Calculated properties

ordered AlP0.5Sb0.5 in P-4m2, No. 115 was studied in GGA-PBE, where its heat of formation equals -0.3 eV atom⁻¹.